First-principles data

Calculations on tetragonal LiAg$_{14}$In in I4/mmm with r2SCAN yield a V/N of 17.4 Å³/atom.
Calculations on tetragonal ScAsO$_{4}$ (scandium orthoarsenate) in I4$_{1}$/a with r2SCAN+rVV10 yield a V/N of 10.2 Å³/atom.
Calculations on orthorhombic ZnZrN$_{2}$ in Pna2$_{1}$ with r2SCAN yield a V/N of 13.6 Å³/atom.
Calculations on tetragonal LaOs$_{2}$As$_{2}$ in P4/nmm (non-spin-polarized) with r2SCAN+rVV10 yield a V/N of 18.4 Å³/atom.